Ba4Ta2O9 (space group P63/m), Bi substituting for Ta, 1 in 4 by GGA-PBEsol -> substitutional energy 7.64 eV
Cu3AsS4 (space group No. 31), Pb substituting for Cu (site 1 of 2), sublattice concentration 1/12 by HSE06 hybrid DFT -> substitutional energy 1.42 eV
W-Rh-Ga compound W2Rh9Ga (space group No. 123), Si substituting for Ga, sublattice concentration 1/4 by r2SCAN meta-GGA -> substitutional energy -0.15 eV
In2Ga2Al3N7 (indium gallium aluminum nitride) (space group No. 8), Mg substituting for Al (site 3 of 3), sublattice concentration 1/6 by rev-vdW-DF2 (remark: doubtful: it includes the strain energy of another functional's geometry) -> substitutional energy 2.85 eV
ScZrS (space group P4/nmm), Sb substituting for Sc, 1 in 8 by PET-OMat-S (machine-learned potential) -> substitutional energy 1.76 eV
Nb-Co-Al compound NbCo2Al3 (space group No. 123), Cd substituting for Al (8-fold site), sublattice concentration 1/12 by TM (remark: doubtful: it includes the strain energy of another functional's geometry) -> substitutional energy 2.42 eV
Heusler MnCo2Si (space group Fm-3m), Mg substituting for Si, 1 in 8 by MACE-MPA-0 (machine-learned potential) -> substitutional energy 1.68 eV
ordered Zr0.5Ti0.5Se2 (space group No. 10), Sc substituting for Zr, sublattice concentration 1/4 by DFT-LDA (remark: doubtful: it includes the strain energy of another functional's geometry) -> substitutional energy -0.17 eV